Crystal, Case, Method, Remark, Result
ligand dissociation Co(CH3CH(CH2)NC(CH3)NCH(CH3)CH3)* → Co* + CH3CH(CH2)NC(CH3)NCH(CH3)CH3* on the mixed Al/Co-terminated (110) face of CoAl, -, rev-vdW-DF2, "the barrier may be far too high, as the path may not begin at the reactant's lowest pose; DFT didn't follow the whole path", Co-N distance in the transition state (breaking bond) 2.04 Å; magnitude of the transition state's imaginary frequency (rigid slab) 96 cm-1; net Bader charge on the adsorbate in the transition state -0.90 e; zero-point correction to the forward barrier -0.03 eV
reaction Co(iPr-amd)* + H* → Co* + HiPr-amd* on Si-terminated CoSi2(111), "HiPr-amd: N,N'-diisopropylacetamidine, iPr-amd: N,N'-diisopropylacetamidinate", rev-vdW-DF2, "the saddle is only one stage's, and another may be higher; DFT didn't follow the whole path", Co-N distance in the transition state (breaking bond) 2.01 Å; N-H distance in the transition state (forming bond) 1.40 Å; magnitude of the transition state's imaginary frequency (rigid slab) 988 cm-1; net Bader charge on the adsorbate in the transition state -0.58 e; zero-point correction to the forward barrier -0.03 eV
reaction Co(Me-amd)* + H* → Co* + HMe-amd* on Co/Si-terminated CoSi(100), "HMe-amd: N,N'-dimethylacetamidine, Me-amd: N,N'-dimethylacetamidinate", rev-vdW-DF2, "the saddle is only one stage's, and another may be higher; DFT didn't follow the whole path", Co-N distance in the transition state (breaking bond) 2.03 Å; N-H distance in the transition state (forming bond) 1.55 Å; magnitude of the transition state's imaginary frequency (rigid slab) 1186 cm-1; net Bader charge on the adsorbate in the transition state -0.40 e; zero-point correction to the forward barrier -0.10 eV
reaction CoO(iPr-amd)* → CoO* + iPr-amd* on Co(0001), "iPr-amd: N,N'-diisopropylacetamidinate", rev-vdW-DF2, -, Co-N distance in the transition state (breaking bond) 2.86 Å; magnitude of the transition state's imaginary frequency (rigid slab) 52 cm-1; net Bader charge on the adsorbate in the transition state -1.09 e; zero-point correction to the forward barrier -0.04 eV